According to HSE, YLa5S6 (C2/m, #12) has a calculated band gap of 0.00 eV.